Simulation summary

We ran PBEsol on Hf4Ni7Ge6 (Im-3m) (biaxial ε_∥ = +3%, (001) plane) and found that its volume is 14 Å³ per atom.
We ran revPBE on VAl2 (P6/mmm) (remark: without LO-TO splitting) and found that its highest zone-center phonon frequency is 391 cm⁻¹.
We ran r²SCAN on hexagonal Na3Sb (P6_3/mmc) (at 0.5 gigapascals) and found that its lattice constant a is 5.277 Å, its lattice constant c is 9.397 Å, its density is 2.795 g/cm³, its mean distance to the nearest neighbour is 3.085 Å, its shortest distance from Sb to its first shell of neighbours is 3.047 Å and its longest distance from Sb to its first shell of neighbours is 3.429 Å. Experiment gives Na3Sb (Na3As type, P63/mmc) at ambient pressure a = 5.366 Å. Experiment gives Na3Sb (P63/mmc) at ambient pressure a density of 2.69 g/cm³ (X-ray density).
When Pb2PTaO6 (Amm2) is calculated with HSE06@PBE, the calculated smallest direct gap is 2.838 eV.